DFT results

At the r2SCAN+rVV10 shifted to the HSE06 gap level, TbBrCl2 [C2/m] (remark: 4f levels left out) shows an onset of direct absorption at 1 per μm of 5.60 eV, a calculated onset above band gap of 0.29 eV, an onset of direct absorption at 10 per μm of 5.75 eV, a direct absorption at 589 nm of 0.00 per μm and an efficiency of an ideal solar cell 0.5 μm thick by direct absorption of 0.0 %.